According to PBEsol, NaGaGeS$_4$ in #82 has an average ε$_∞$ of 5.010, a static refractive index n(0) averaged over directions of 2.238 and an extraordinary minus ordinary refractive index of -0.026.